{"formula": "orthorhombic MgZn6Ga2", "sg": "Immm", "xc": "SevenNet-0 (machine-learned potential)", "enthalpy of formation [eV/atom]": -0.01}
{"formula": "orthorhombic Sr2NiSi3", "sg": "Pmm2", "case": "substitutional Co on the Ni site (Co_Ni), 1 out of 4", "xc": "DFT-PBEsol", "density of states N(E) averaged over approximately EF ± 0.4 eV [states/eV per atom]": 0.460}